intermetallic Zr3W (Pm-3n, No. 223) was studied in BLYP, where its density of states within about 0.2 eV of the Fermi level equals 1.708 states/eV per atom.

intermetallic NbWMo4 (Cmm2, No. 35) was studied in HSE12, where its density of states within about 0.2 eV of the Fermi level equals 0.379 states/eV per atom.

Within MS-B86bl, HfZrAl4 (F-43m) is found to have a density of states within about 0.2 eV of the Fermi level of 0.342 states/eV per atom.

Within LDA+SOC, TaNb2Mo3 (P4/mmm) is found to have a density of states within about 0.2 eV of the Fermi level of 0.593 states/eV per atom.

potassium ruthenium oxide (KRuO3) (P2_1/m, No. 11) was studied in PBEsol+SOC, where its density of states within about 0.2 eV of the Fermi level equals 0.584 states/eV per atom, its largest spin moment on one atom equals 0.557 μB and its largest orbital moment on one atom, in size equals 0.020 μB.

Co5Pd (P-3m1) (at 10 GPa) was studied in PBEsol, where its density of states within about 0.2 eV of the Fermi level equals 1.056 states/eV per atom, its spin polarisation near the Fermi level equals -69.26 % and its largest spin moment on one atom equals 1.737 μB.

Within r2SCAN+rVV10, GeAs (I4mm) is found to have a density of states within about 0.2 eV of the Fermi level of 0.225 states/eV per atom, a mean Fermi velocity of 14.64 10⁵ m/s, a Drude plasma energy (mean over directions) of 8.005 eV, a Drude plasma energy (in the basal plane) of 9.582 eV, a Drude plasma energy (along c) of 2.933 eV and a resistivity times mean free path, ρλ (mean over directions) of 11.74 10⁻¹⁶ Ω m².

Within r2SCAN, lanthanum gallium aluminum germanide (La2GaAl2Ge) (P-6m2, No. 187) (+0.5% biaxial strain in the (0001) plane) is found to have a density of states within about 0.2 eV of the Fermi level of 0.403 states/eV per atom, an energy relative to the unstrained cell of 0.623 meV/atom and a mean in-plane stress, positive in tension of 0.876 GPa.

intermetallic TaIrRhAl (I-4m2, No. 119) was studied in r2SCAN+SOC, where its density of states within about 0.2 eV of the Fermi level equals 0.248 states/eV per atom and its mean Fermi velocity equals 3.849 10⁵ m/s.

Within SCAN, ZrRuRhGa (F-43m) (+2.25% shear strain between [110] and [001]) is found to have a density of states within about 0.2 eV of the Fermi level of 0.082 states/eV per atom.

Within HSE03, intermetallic HgAu2ZnGa (P3m1, No. 156) is found to have a density of states within about 0.2 eV of the Fermi level of 0.242 states/eV per atom.

Within OFR2, barium yttrium selenide (BaY2Se3) (P-3m1, No. 164) is found to have a density of states within about 0.2 eV of the Fermi level of 0.418 states/eV per atom.

Within r2SCAN, intermetallic HfTiMoNi (P4mm, No. 99) is found to have a density of states within about 0.2 eV of the Fermi level of 0.823 states/eV per atom and a mean Fermi velocity of 3.542 10⁵ m/s.

Within HSE06, tantalum niobium nitride (TaNbN) (P-3m1, No. 164) is found to have a density of states within about 0.2 eV of the Fermi level of 0.390 states/eV per atom.

Within LDA, zinc iron nitride (ZnFe7N2) (I4/mmm, No. 139) is found to have a density of states within about 0.2 eV of the Fermi level of 0.960 states/eV per atom, a spin polarisation near the Fermi level of -49.18 % and a largest spin moment on one atom of 2.791 μB.

Within HSE06, nickel aluminum germanide (Ni2Al2Ge) (P-3m1, No. 164) is found to have a density of states within about 0.2 eV of the Fermi level of 0.194 states/eV per atom, a shear modulus (Hill average) of 88.28 GPa, a Young's modulus (Hill average) of 221.3 GPa, an elastic constant C11 of 259.5 GPa, an elastic constant C12 of 117.7 GPa and an elastic constant C13 of 76.72 GPa.